DFT results

We ran r²SCAN on Cl substituting for Si at the tetragonal WSi2(110)/Ti-terminated TiN(111) coincidence interface (ground-state solute site, one solute per 0.71 nm² of interface, lattice-matched at 4:9 surface cells with a 0.2° twist, TiN strained by 1.2% and 0.4%) (remark: an idealized interface, with no sites tried inside the TiN) and found that its distance between the chlorine solute and its closest titanium neighbor is 2.28 Å, its distance between the chlorine solute and its closest tungsten neighbor is 2.46 Å, its distance between the chlorine solute and its closest silicon neighbor is 2.66 Å, its q_Bader of the Cl solute is -0.82 e, its Hirshfeld magnetic moment of the Cl solute is 0.00 Bohr magnetons and its volume of the Voronoi polyhedron around the Cl solute is 14.6 Å3.
We ran r²SCAN on Cl substituting for Si at the metastable form of the coincidence interface of C54 TiSi2(001) with N-terminated wurtzite AlN(000-1) (most stable site, one solute atom per 0.79 nm², matched at 4:9 surface cells, rotated by 0.1°, AlN strained by 2.5% and 1.9%, with a the shortest axis and c the longest) (remark: an idealized interface, with no sites tried inside the AlN; the clean interface may be only metastable) and found that its distance between the chlorine solute and its closest titanium neighbor is 2.32 Å, its distance between the chlorine solute and its closest aluminum neighbor is 2.67 Å, its distance between the chlorine solute and its closest nitrogen neighbor is 2.73 Å, its distance between the chlorine solute and its closest silicon neighbor is 3.02 Å, its q_Bader of the Cl solute is -0.76 e and its volume of the Voronoi polyhedron around the Cl solute is 19.8 Å3.
When Cl substituting for Ru at the coincidence interface of RuAl(110) with Ti-terminated TiN(111) (most stable site, one solute atom per 1.64 nm², matched at 13:21 surface cells, rotated by 11.3°, TiN strained by 1.7% and -1.2%) is calculated with r²SCAN (remark: an idealized interface, with no sites tried inside the TiN), the distance between the chlorine solute and its closest titanium neighbor is 2.39 Å, the distance between the chlorine solute and its closest ruthenium neighbor is 2.56 Å, the distance between the chlorine solute and its closest aluminum neighbor is 2.59 Å, the distance between the chlorine solute and its closest nitrogen neighbor is 3.23 Å, the q_Bader of the Cl solute is -1.02 e and the Hirshfeld magnetic moment of the Cl solute is 0.00 Bohr magnetons.
We ran r²SCAN on Cl segregant at the Ti-terminated Ir(111)/TiN(111) coincidence interface (ground-state solute site, one solute per 1.02 nm² of interface, lattice-matched at 16:13 surface cells with a 13.9° twist, TiN strained by 0.8% and 0.8%) (remark: an idealized interface, with no sites tried inside the TiN) and found that its distance between the chlorine solute and its closest titanium neighbor is 2.26 Å, its distance between the chlorine solute and its closest iridium neighbor is 2.27 Å, its distance between the chlorine solute and its closest nitrogen neighbor is 2.94 Å, its q_Bader of the Cl solute is -0.62 e, its Hirshfeld magnetic moment of the Cl solute is 0.00 Bohr magnetons and its volume of the Voronoi polyhedron around the Cl solute is 15.1 Å3.